First-principles data

* Ca4Ru in Pm-3m: PBEsol+DMFT calculated band gap 0.0 eV
* Zr$_2$TiPt$_3$GeSi$_2$ in Imm2, No. 44, [010]–[001] shear strain: +2.25%: HSE06 calculated band gap 1.6 eV
* Cd3Hg2Zn3S8 in P3m1, -2% biaxial strain in the (0001) plane: HSE06 calculated direct band gap 1.540 eV, strain energy 6.312 meV per atom, mean in-plane normal stress in the tension-positive convention -2.188 GPa
* potassium lithium aluminum hydride (K$_2$LiAlH$_6$) in Fm-3m, No. 225, P = 1.5 GPa: LDA (remark: without LO-TO splitting) highest optical phonon frequency at Γ 1542 cm^-1
* BaSeWO$_6$ in P3, No. 143: RS-DDH calculated direct band gap 5.702 eV
* indium gallium aluminum antimonide (In$_2$GaAlSb$_4$) in I-4, No. 82: MS-B86bl (remark: doubtful: the gap is so narrow that the bands may be inverted) m$_e$* 0.02 m_e
* SrCdO2 in R-3m: PBEsol V/N 15 Å^3/atom
* MgBeSn2As4 in I-4: PBEsol V/N 25 Å^3/atom